Simulation summary

Cd₃HgSe₃Te (No. 8) was studied in HSE06, where its mean distance from Se to its 4 nearest neighbours equals 2.681 Å.

AgLiIn₂Se₄ (No. 82) was studied in PBE0+SOC, where its volume equals 27.2 Å³ per atom.

Na2ThSb2 (P-3m1) was studied in HSE06, where its theoretical smallest direct gap equals 1.614 eV.

Within HSE06, Ba₃Sb₂O₈ (No. 166) ((0001) plane strained biaxially by -1.2%) (remark: without LO-TO splitting) is found to have a highest zone-center phonon of 791 cm⁻¹.